Computed values

compound & symmetry & case & method & remark & formation enthalpy [eV atom⁻¹] \\
\hline
Au$_2$Ni$_3$Sb$_2$ & Cm & - & MACE-MPA-0 (machine-learned potential) & - & -0.08 \\
ordered Ga$_{0.375}$Al$_{0.625}$As & P3m1 & P3m1 chemical order, 12% hetero-pairs & PBEsol+D3(BJ) & doubtful: it includes the strain energy of another functional's geometry & -0.31 \\
GaIn$_2$Sb$_3$ & I-4m2 & - & PET-OMat-S+D3(BJ) (machine-learned potential) & - & -0.04 \\
ordered PtSe$_{1.5}$S$_{0.5}$ & - & nanosheet & r2SCAN & doubtful: it includes the strain energy of another functional's geometry & -0.44 \\
H$_5$Ti$_4$ & P-42m & - & PET-OMat-S (machine-learned potential) & - & -0.41 \\
Ti2NbN3 & P-3m1 & - & SevenNet-0 (machine-learned potential) & - & -1.51 \\
ordered Si$_{0.5}$Ge$_{0.5}$ & Cm & - & r2SCAN+rVV10 & doubtful: it includes the strain energy of another functional's geometry & 0.01 \\
NiCu2Li & P4/mmm & - & r2SCAN & - & 0.03 \\
ordered GaP$_{0.25}$As$_{0.75}$ & Pmm2 & - & LDA & - & -0.35 \\
AlFeO$_3$ & R32 & - & LDA & doubtful: it includes the strain energy of another functional's geometry & -2.42 \\
W2SSeTe2 & P3m1, no. 156 & - & LAK & doubtful: it includes the strain energy of another functional's geometry & -0.26 \\
Al8P3As5 & Amm2 & - & LDA & - & -0.55 \\
Al$_2$In$_4$P$_3$Sb$_3$ & Cm & - & r2SCAN & - & -0.28 \\
ThMn12-type Be$_{12}$Ti & - & - & PBEsol & doubtful: it includes the strain energy of another functional's geometry & -0.14 \\
AsBiCa$_4$ & I4mm & - & PBEsol & - & -0.87 \\
AsBiSe$_4$ & I4$_1$/a & - & r2SCAN & doubtful: it includes the strain energy of another functional's geometry & 0.03 \\
Ca2AuGe & Amm2 & - & PBE & doubtful: it includes the strain energy of another functional's geometry & -0.65 \\
CGe$_7$ & P3m1 & - & r2SCAN & - & 0.35 \\
C$_2$NbZr & P4/mmm & - & r2SCAN & doubtful: it includes the strain energy of another functional's geometry & -0.88 \\
F$_4$NaSb & R-3m & - & PET-MAD-S 1.6+D3(BJ) (machine-learned potential) & - & -2.59 \\
NbMoS3Se & P3m1 & - & PBE+D3(BJ) & - & -0.98 \\